Simulation summary

PBEsol gives NaKCsSb (space group P-3m1, #164) (-3% [11-20] uniaxial strain) a strain-induced change in total energy of 2.881 meV per atom and a uniaxial stress σ (positive in tension) of -0.777 GPa.